Computed values

With DFT (LDA), we obtain for niobium titanium silicide (NbTi3Si4) (Pmm2, no. 25) (remark: doubtful: it includes the strain energy of another functional's geometry) a formation energy of -0.52 eV per atom.
Calculations on the Pt-Rh compound PtRh3 (P4/mmm, no. 123) with DFT-PBEsol yield a phonon-limited resistivity at 300 K of 6.2 μΩ cm.
When Mg3N2 (Ia-3) is measured, the formation enthalpy is -116 kcal/mol (298 K). With DFT-PBEsol, we obtain for magnesium nitride (Mg3N2) (R-3c, no. 167) a formation energy of -0.77 eV per atom.
With hybrid DFT (HSE06), we obtain for Bi2Ge2O7 (C2/m, no. 12) a theoretical smallest direct gap of 3.158 eV and a hole mass (harmonic mean over directions) of 1.093 m_e.
Calculations on the Zr-Au-Ga compound ZrAuGa (F-43m, no. 216) with DFT (r2SCAN) yield an electron effective mass of 0.45 electron masses.
With BEEF-vdW, we obtain for Al3PO7 (R3m, no. 160) a formation energy of -2.86 eV per atom.
Calculations on BiSbTe3 (C2/m, no. 12) with rVV10 yield a highest zone-centre vibration of the computed cell of 149.0 cm⁻¹ and an energy of mixing from Sb2Te3 and Bi2Te3 in the P-3m1 structure of 1.051 meV/atom.
With hybrid DFT (HSE06), we obtain for the Nb-Co-Rh compound Nb10CoRh (C2/m, no. 12) (+1.5% equibiaxial strain in (100)) a volume of 17.0 Å³ per atom.
With DFT (r2SCAN), we obtain for CsLi2VO4 (I-42m) a lowest optical phonon at the zone centre (negative if imaginary) of -76.62 cm⁻¹, a mean electronic relative permittivity of 3.158, a long-wavelength refractive index (mean over directions) of 1.777 and a birefringence (extraordinary less ordinary index) of 0.031.
With DFT-PBEsol, we obtain for the Hf-Pd-Ag-Sn compound HfPdAgSn (F-43m, no. 216) (using the HfPdAgAl cell parameters) (remark: without LO-TO splitting) a highest zone-center phonon of 167 cm⁻¹.
Calculations on lead tin selenide (PbSn5Se6) (C2/m, no. 12) ([001]–[010] shear strain: +1.2%) with HISS yield a theoretical band gap of 0.00 eV.
Calculations on CsRbGeBr4 (I4mm, no. 107) with GW (G0W0@r2SCAN) yield a theoretical smallest direct gap of 2.271 eV.